PET-OMAD-S (machine-learned potential) run on Mo2Ni (I4/mcm), -1.6% (001) biaxial strain finished: elastic strain energy = 8.446 meV atom⁻¹, average in-plane stress (σxx + σyy)/2 (tensile > 0) = -6.125 GPa
DFT-r2SCAN run on Zr2N2O (C2/m), +3% biaxial strain in the (100) plane, other dimensions held (remark: doubtful) finished: elastic strain energy = 33.40 meV atom⁻¹
MEAM (force field) run on Mn2FeCo (Amm2), (001) biaxial strain, ε∥ = +1%, ε⊥ = 0 finished: elastic strain energy = 2.604 meV atom⁻¹, average in-plane stress (σxx + σyy)/2 (tensile > 0) = 3.421 GPa
SevenNet-0 (machine-learned potential) run on Zr2VN3 (Immm), +0.5% strain applied along the [100] axis finished: elastic strain energy = 0.200 meV atom⁻¹, uniaxial stress (tension positive) = 1.160 GPa